First-principles data

SiMe3Cl adsorbed on hydroxylated bixbyite In2O3(111), with 3.4 bridging OH per nm², coverage 0.56 per nm², intact by ωB97M-V//r2SCAN+rVV10 (remark: not checked against measurements; at best metastable, as a reacted form is lower in r2SCAN+rVV10) → adsorbate binding energy Eb (more negative = stronger binding) -0.70 eV
BHI2 adsorbed on Cu(111) by rev-vdW-DF2 (remark: this method missed its lab check; some starts fell apart, so it may be short-lived) → adsorption energy ΔE_ads (exothermic negative) -0.64 eV, energy of formation from HI(g), BH3(g) and H2(g) -1.91 eV